Calculations on Cu₄Ag₃ (Cm, #8) with DFT-HSE06 (remark: doubtful: it includes the strain energy of another functional's geometry) yield a ΔEf of 0.08 eV/atom. Calculations on a substitutional Mn impurity at the Fe site (next to 3 Co, 7 Fe and 4 Ga) in Ga₂CoFe₄ (R3̄m, #166) (substituted fraction x = 1/16) with DFT-HSE06 (remark: doubtful: it includes the strain energy of another functional's geometry) yield a substitution energy of -0.13 eV. With DFT-r2SCAN, we obtain for La2GaSi3 (Fmmm) a lattice parameter along the a axis of 8.283 angstrom, a lattice parameter b of 8.892 angstrom and a cell parameter along the c axis of 14.40 angstrom. Calculations on AlGaBaS₄ (P4/nbm, #125) with DFT-r2SCAN yield a hole eff. mass (directional harmonic avg.) of 0.768 mₑ, an isotropic shear modulus μ (Hill approximation) of 20.20 GPa, an E_VRH of 50.86 GPa, an elastic constant C11 of 59.66 GPa, an elastic constant C12 of 17.62 GPa and an elastic constant C13 of 16.98 GPa.